When CoCu [Pm-3m] is calculated with TM, the calculated band-gap energy is 0.0 eV.
We ran GW (G0W0 from HSE06) on KIrS2 [P-3m1] and found that its calculated band-gap energy is 2.6 eV.